Calculated properties

compound & symmetry & method & relative weight of the Rashba component in the HSE06 conduction-band-edge spin texture [%] & valence-band-edge valley splitting calculated with HSE06 [meV] & HSE06+SOC band gap indirectness (E$_{dir}$ − E$_g$) [eV] \\
\hline
LiCs$_2$SbCl$_6$ & Fm$\bar{3}$m, no. 225 & HSE06 with spin-orbit coupling & 0.00 & 0.000 & 0.54 \\
bismuth oxide (BiO$_2$) & C2/c, no. 15 & HSE06 with spin-orbit coupling & 0.00 & 0.000 & 0.09 \\